Computed values

crystal, symmetry, functional, mean atomic volume [Å^3/atom]
Mg5NiAg, P4/mmm, r2SCAN, 19.3
Y2Pd2Ga, Immm, r2SCAN, 20.7